{"compound": "Na3US4", "space_group": "Cmmm", "method": "r2SCAN", "mean Bader basin volume (Na) [Å³]": 9.3, "mean Bader basin volume (U) [Å³]": 18.6, "mean Bader basin volume (S) [Å³]": 33.7}
{"compound": "Fe7P4", "space_group": "P-6m2, No. 187", "method": "r2SCAN", "mean Bader basin volume (Fe) [Å³]": 10.0, "mean Bader basin volume (P) [Å³]": 14.3}
{"compound": "Pd4ZnIn3", "space_group": "P4/mmm", "method": "r2SCAN", "mean Bader basin volume (Pd) [Å³]": 18.1, "mean Bader basin volume (Zn) [Å³]": 12.0, "mean Bader basin volume (In) [Å³]": 16.0}
{"compound": "Y2Pt7Al12", "space_group": "P-6, No. 174", "method": "r2SCAN", "mean Bader basin volume (Y) [Å³]": 15.8, "mean Bader basin volume (Pt) [Å³]": 34.0, "mean Bader basin volume (Al) [Å³]": 6.7}
{"compound": "Cu2Sn3", "space_group": "P63/mmc", "method": "r2SCAN", "mean Bader basin volume (Cu) [Å³]": 15.3, "mean Bader basin volume (Sn) [Å³]": 24.2}
{"compound": "Sr2IrSbN", "space_group": "P4/mmm", "method": "r2SCAN+rVV10", "mean Bader basin volume (Sr) [Å³]": 19.0, "mean Bader basin volume (Ir) [Å³]": 27.6, "mean Bader basin volume (Sb) [Å³]": 41.8, "mean Bader basin volume (N) [Å³]": 13.3}
{"compound": "Hf3Fe8Sn", "space_group": "R3m, No. 160", "method": "r2SCAN", "mean Bader basin volume (Hf) [Å³]": 14.2, "mean Bader basin volume (Fe) [Å³]": 13.9, "mean Bader basin volume (Sn) [Å³]": 19.8}
{"compound": "Rb3CuBr5", "space_group": "I422, No. 97", "method": "r2SCAN+U+rVV10", "mean Bader basin volume (Rb) [Å³]": 28.3, "mean Bader basin volume (Cu) [Å³]": 14.3, "mean Bader basin volume (Br) [Å³]": 41.0}
{"compound": "Y4IrSe2S", "space_group": "Imma, No. 74", "method": "r2SCAN", "mean Bader basin volume (Y) [Å³]": 15.6, "mean Bader basin volume (Ir) [Å³]": 34.4, "mean Bader basin volume (Se) [Å³]": 32.6, "mean Bader basin volume (S) [Å³]": 28.4}
{"compound": "La2RhZn6", "space_group": "P-3m1", "method": "r2SCAN", "mean Bader basin volume (La) [Å³]": 22.4, "mean Bader basin volume (Rh) [Å³]": 22.9, "mean Bader basin volume (Zn) [Å³]": 17.5}
{"compound": "SrAlSn2", "space_group": "P2_1/m, No. 11", "method": "r2SCAN", "mean Bader basin volume (Sr) [Å³]": 21.8, "mean Bader basin volume (Al) [Å³]": 16.2, "mean Bader basin volume (Sn) [Å³]": 39.1}
{"compound": "Na4MnGe2Se6", "space_group": "C2", "method": "r2SCAN", "mean Bader basin volume (Na) [Å³]": 9.9, "mean Bader basin volume (Mn) [Å³]": 13.5, "mean Bader basin volume (Ge) [Å³]": 16.3, "mean Bader basin volume (Se) [Å³]": 38.1}
{"compound": "Ba2ScPuO6", "space_group": "Fm-3m, No. 225", "method": "r2SCAN+U", "mean Bader basin volume (Ba) [Å³]": 23.1, "mean Bader basin volume (Sc) [Å³]": 8.3, "mean Bader basin volume (Pu) [Å³]": 14.0, "mean Bader basin volume (O) [Å³]": 14.0}
{"compound": "HfZrRh", "space_group": "P4/nmm, No. 129", "method": "r2SCAN", "mean Bader basin volume (Hf) [Å³]": 16.5, "mean Bader basin volume (Zr) [Å³]": 16.7, "mean Bader basin volume (Rh) [Å³]": 22.5}
{"compound": "Ta2Pt9Ag", "space_group": "P4/mmm, No. 123", "method": "r2SCAN", "mean Bader basin volume (Ta) [Å³]": 11.6, "mean Bader basin volume (Pt) [Å³]": 16.7, "mean Bader basin volume (Ag) [Å³]": 14.1}
{"compound": "KHfO(AsO4)", "space_group": "C2/c, No. 15", "method": "r2SCAN", "mean Bader basin volume (K) [Å³]": 17.8, "mean Bader basin volume (Hf) [Å³]": 10.2, "mean Bader basin volume (As) [Å³]": 7.7, "mean Bader basin volume (O) [Å³]": 15.8}
{"compound": "Cs2PaNp3O12", "space_group": "P-1, No. 2", "method": "r2SCAN+U", "mean Bader basin volume (Cs) [Å³]": 41.8, "mean Bader basin volume (Pa) [Å³]": 16.0, "mean Bader basin volume (Np) [Å³]": 14.6, "mean Bader basin volume (O) [Å³]": 17.1}
{"compound": "CsNaSnF6", "space_group": "P312", "method": "r2SCAN", "mean Bader basin volume (Cs) [Å³]": 37.9, "mean Bader basin volume (Na) [Å³]": 8.4, "mean Bader basin volume (Sn) [Å³]": 9.4, "mean Bader basin volume (F) [Å³]": 18.0}
{"compound": "Ir2HfAl", "space_group": "P4/mmm", "method": "r2SCAN", "mean Bader basin volume (Ir) [Å³]": 22.4, "mean Bader basin volume (Hf) [Å³]": 12.0, "mean Bader basin volume (Al) [Å³]": 4.5}
{"compound": "Y2Ag", "space_group": "Cmcm, No. 63", "method": "r2SCAN", "mean Bader basin volume (Y) [Å³]": 22.3, "mean Bader basin volume (Ag) [Å³]": 33.9}
{"compound": "Hf4IrAs", "space_group": "P4/mcc, No. 124", "method": "r2SCAN", "mean Bader basin volume (Hf) [Å³]": 17.6, "mean Bader basin volume (Ir) [Å³]": 24.2, "mean Bader basin volume (As) [Å³]": 22.2}
{"compound": "Zr5Mn4Rh", "space_group": "P4/mmm, No. 123", "method": "r2SCAN", "mean Bader basin volume (Zr) [Å³]": 16.7, "mean Bader basin volume (Mn) [Å³]": 20.2, "mean Bader basin volume (Rh) [Å³]": 22.1}
{"compound": "SrRhCu2Ga4", "space_group": "R-3m, No. 166", "method": "r2SCAN", "mean Bader basin volume (Sr) [Å³]": 20.6, "mean Bader basin volume (Rh) [Å³]": 17.1, "mean Bader basin volume (Cu) [Å³]": 15.3, "mean Bader basin volume (Ga) [Å³]": 18.4}
{"compound": "Ti4GaGe7", "space_group": "I-4m2, No. 119", "method": "r2SCAN", "mean Bader basin volume (Ti) [Å³]": 10.7, "mean Bader basin volume (Ga) [Å³]": 15.6, "mean Bader basin volume (Ge) [Å³]": 19.0}